Calculated properties

ruthenium metal (Ru) (Fm-3m, No. 225), coherent (111) twin boundary, compressed by 3% perpendicular to the plane, with the work term for that constant stress included; RPBE on r2SCAN geometries (remark: not checked against measurements); planar fault energy: -328 mJ/m²
AlIr (Pm-3m, No. 221), (112) antiphase boundary, R = 1/2[11-1], after in-plane sliding away from the ideal structure; PBEsol on r2SCAN geometries (remark: the same calculation in r2SCAN missed its lab check); planar fault energy: 1043 mJ/m²